First-principles data

Compound	Space group	System	Theory	Remark	Result	measured
germanium oxide (GeO₂)	P3₁21	Znᵢ diffusion, α-quartz, doubly positive	hybrid DFT (HSE06)	-	migration energy (E_m) parallel to [0 0 1] 0.21 eV	-
La2AgP2O	C2/m	(20-1) surface, ending in La over P	DFT (r2SCAN)	-	displacement of surface lanthanum atoms away from the middle of the slab -0.09 Å	-
caesium cadmium bromide (CsCdBr₃)	P6₃/mmc	Cs vacancy (VCs)	r2SCAN+rVV10 with HSE06 band edges	further charges may be stable	number of unpaired spins in charge state +1 0.00; number of unpaired spins in charge state 0 1; number of unpaired spins in charge state -1 0.00	-
Pt₂Mg₂Ba	I4/mmm	(103) surface plane, outermost layer Mg, subsurface Pt	DFT (r2SCAN)	-	isotropic surface stress f (tensile positive) 0.7 N/m	-
NaCl-type barium selenide	-	(100) surface plane, outermost layer BaSe, subsurface BaSe, from the bulk band edges	hybrid DFT (HSE06)	-	E_vac − E_VBM 4.90 eV	BaSe (cubic, Fm-3m): ionisation energy = 4.7 eV (298 K, photoelectric threshold)
c-indium sesquioxide	-	H-Zn pair (Hᵢ–Zn_In)	PBE0	-	complex binding energy (Zn_In[0] + Hᵢ[+] ⇌ (Zn_In–Hᵢ)[+], > 0 is attractive) 0.48 eV; complex binding energy (Zn_In[−] + Hᵢ[+] ⇌ (Zn_In–Hᵢ)[0], > 0 is attractive) 0.86 eV	-
K2Na(NH2)3	P42/m	(100) surface, ending in Na over 2 H (out of NaNH2), 2 H, 3 N, 2 H and 4 K, from the bulk band edges	DFT (r2SCAN)	-	electron affinity 1.62 eV	-
AlMg₂CuSe₄	I4̄2m	Mg antisite on the Cu site (MgCu), optimal growth conditions for forming the defect	r2SCAN with HSE06 band edges	-	formation energy in the +1 charge state with the Fermi level at the valence band maximum -1.05 eV; formation energy in the 0 charge state with the Fermi level at the valence band maximum 1.62 eV; formation energy in the -1 charge state with the Fermi level at the valence band maximum 4.79 eV	-
calcium monophosphide (CaP)	P6̄2m	substitutional Se on the P site (SeP), Wyckoff site 4h, x = 1/3, y = 2/3, z = 0.2	hybrid DFT (HSE06)	further charges may be stable	acceptor level (0/−) above E_v 0.22 eV; acceptor level (0/−) below E_c 0.79 eV	-
K2SrCu(NO2)6	Fmmm	(010) surface, ending in N over K2O4 and, on the other side, ending in 2 O over SrCuN4O4	DFT (r2SCAN)	-	avg. surface energy γ_s 0.28 J/m2; energy of the lowest unoccupied surface state below the CBM 0.42 eV; tensile surface stress averaged over both faces and all in-plane directions 0.8 N/m	-
MgZnO2	Pmc21	-	DFT (r2SCAN)	-	ΔE_f -2.25 eV atom⁻¹	-
Al₂Te₅	C2/m	-	r2SCAN+rVV10 with HSE06 band edges	-	p-type doping limit above the VBM -0.26 eV; n-type doping limit (E_CBM − E_F) 0.36 eV	-
Ga₂GeTe	I4̄2d	(001) surface plane, outermost layer a half layer of Ga, subsurface GeTe, from the bulk band edges	hybrid DFT (HSE06)	-	E_vac − E_VBM 4.73 eV	-
SnPO3F	P21/c	Sb on Sn's site	hybrid DFT (HSE06)	further charges may be stable	donor level (+/0) above E_v 3.06 eV; donor level (+/0) below E_c 1.39 eV; acceptor level (0/−) above E_v 3.11 eV; acceptor level (0/−) below E_c 1.35 eV	-
WTa₃	Cmcm	(110) surface plane, outermost layer TaW, subsurface 2 Ta	DFT (r2SCAN)	-	isotropic surface stress f (tensile positive) 2.5 N/m	-
Ga₃Ru	P4₂/mnm	substitutional Si on the Ga site (SiGa), on the 8j site with fractional coordinates 0.35, 0.35, 0.27	DD-RSH-CAM	further charges may be stable	donor level (+/0) above E_v 0.58 eV; donor level (+/0) below E_c 0.00 eV	-